DFT results

Calculations on a (10-10)-oriented N2 Ti1 W1 surface (P-3m1, #164) (7.3 Å film) with PET-OMat-S (machine-learned potential) yield a surface energy γ of 1.6 J/m2.
With PBE, we obtain for a (11-20)-oriented Cd1 Se1 Te1 Zn1 surface (R3m, #160) (8.6 Å film) (remark: doubtful: it includes the strain energy of another functional's geometry) a surface energy γ of 0.2 J/m2.
Calculations on a (010)-oriented Al1 Si2 Sn1 Y2 surface (C2/m, #12) (8.3 Å film) with WC (remark: doubtful: it includes the strain energy of another functional's geometry) yield a surface energy γ of 1.0 J/m2.
Calculations on a (110)-oriented Al1 N1 surface (F-43m, #216) (9.3 Å film) with LDA (remark: doubtful: it includes the strain energy of another functional's geometry) yield a surface energy γ of 2.6 J/m2.
Calculations on the (001) surface of FeB-type MnB (Pnma) (4.1 Å film) with MACE-MPA-0 (machine-learned potential) yield a surface energy γ of 2.9 J/m2.
With PBEsol, we obtain for a (001)-oriented rutile-type SiO<sub>2</sub> surface (4.0 Å film) a surface energy γ of 3.2 J/m2. When SiO2 (amorphous) is measured, the mean surface energy is 0.27 J/m² (surface enthalpy).
With r2SCAN+rVV10, we obtain for a (11-20)-oriented Al2 As5 Ga1 In2 surface (R3m, #160) (6.2 Å film) (remark: doubtful: it includes the strain energy of another functional's geometry) a surface energy γ of 0.8 J/m2.
Calculations on a (010)-oriented Na6 Sn2 Zn1 surface (C2/m, #12) (8.1 Å film) with PBE (remark: doubtful: it includes the strain energy of another functional's geometry) yield a surface energy γ of 0.4 J/m2.
With LDA, we obtain for a (101)-oriented Mn1 Sn2 surface (I4/mcm, #140) (8.2 Å film) (remark: doubtful: it includes the strain energy of another functional's geometry) a surface energy γ of 1.1 J/m2.
With PET-OMat-S (machine-learned potential), we obtain for a (11-20)-oriented wurtzite GaAs surface (8.0 Å film) a surface energy γ of 0.5 J/m2. As measured, GaAs (F-43m) has a surface energy of 0.87 J/m² ((110) face, fracture energy, fracture experiments).
With PET-OMat-S (machine-learned potential), we obtain for a (100)-oriented Cd5 S1 Se4 surface (Imm2, #44) (8.7 Å film) a surface energy γ of 0.3 J/m2.
Calculations on a (111)-oriented Mg3 P2 surface (Pn-3m, #224) (13.8 Å film) with PBE (remark: doubtful: it includes the strain energy of another functional's geometry) yield a surface energy γ of 0.4 J/m2.
Calculations on a (100)-oriented MnP-type VAs surface (Pnma, #62) (11.7 Å film) with PBE yield a surface energy γ of 2.2 J/m2.
With PW91, we obtain for a (001)-oriented Al1 Ni1 surface (Pmmn, #59) (15.3 Å film) (remark: doubtful: it includes the strain energy of another functional's geometry) a surface energy γ of 1.1 J/m2.
Calculations on a (11-20)-oriented Co2 Ni1 Si6 surface (P-3m1, #164) (5.6 Å film) with PBEsol yield a surface energy γ of 1.9 J/m2.
Calculations on a (010)-oriented Ge1 Si5 W3 surface (Fmm2, #42) (6.8 Å film) with LDA (remark: doubtful: it includes the strain energy of another functional's geometry) yield a surface energy γ of 2.7 J/m2.
Calculations on a (001)-oriented rock-salt TiC surface (17.2 Å film) with PBEsol yield a surface energy γ of 1.9 J/m2. In the lab, TiC (Fm-3m) shows a mean surface energy of 1.19 J/m² (face).
With MACE-MPA-0 (machine-learned potential), we obtain for a (11-20)-oriented C1 Ge2 Si2 Sn1 surface (P3m1, #156) (5.7 Å film) (remark: doubtful: the cell's symmetry or starting geometry may have kept it from a lower structure) a surface energy γ of 0.9 J/m2.
With r²SCAN, we obtain for a (010)-oriented Hf1 N2 Ti1 surface (Pmmn, #59) (8.7 Å film) a surface energy γ of 1.6 J/m2.
Calculations on a (110)-oriented zinc-blende BP surface (6.4 Å film) with PBE yield a surface energy γ of 1.9 J/m2.
Calculations on a (10-10)-oriented Pd1 Te2 surface (P-3m1, #164) (17.6 Å film) with CHGNet 0.3.0 (machine-learned potential) yield a surface energy γ of 0.2 J/m2.
Calculations on the (110) surface of CaV2O6 (C2/m) (3.5 Å film) with r²SCAN (remark: doubtful: it includes the strain energy of another functional's geometry) yield a surface energy γ of 0.5 J/m2.
Calculations on the (10-10) surface of LiC6 (P6/mmm) (7.5 Å film) with MACE-MPA-0 (machine-learned potential) yield a surface energy γ of 3.7 J/m2.
With r²SCAN, we obtain for the (010) surface of WMo (Cmmm) (18.0 Å film) a surface energy γ of 3.3 J/m2.
Calculations on a (001)-oriented Pd1 Si1 surface (P4/nmm, #129) (5.0 Å film) with MACE-MPA-0 (machine-learned potential) yield a surface energy γ of 1.1 J/m2.
Calculations on a (001)-oriented C3 Ta2 Zr1 surface (Immm, #71) (4.8 Å film) with PET-OMat-S (machine-learned potential) yield a surface energy γ of 3.6 J/m2.
With r²SCAN, we obtain for the (111) surface of L12 ScIr3 (Pm-3m) (9.0 Å film) (remark: doubtful: it includes the strain energy of another functional's geometry) a surface energy γ of 2.2 J/m2.
With LDA, we obtain for a (100)-oriented Ru5 Si3 surface (Pbam, #55) (13.0 Å film) a surface energy γ of 2.9 J/m2.
With PET-MAD-S 1.6 (machine-learned potential), we obtain for the (010) surface of In2GaAlAs3P (Cm) (8.2 Å film) a surface energy γ of 0.7 J/m2.
Calculations on a (001)-oriented Al2 Cu1 Pt1 surface (P2<sub>1</sub>, #4) (9.6 Å film) with PET-MAD-S 1.6 (machine-learned potential) yield a surface energy γ of 1.4 J/m2.
With rev-vdW-DF2, we obtain for the (100) surface of LiSbTe2 (P-421m) (11.0 Å film) (remark: doubtful: it includes the strain energy of another functional's geometry) a surface energy γ of 0.4 J/m2.
With revPBE, we obtain for the (100) surface of Cu3Sn (Pmmn) (6.5 Å film) (remark: doubtful: it includes the strain energy of another functional's geometry) a surface energy γ of 0.7 J/m2.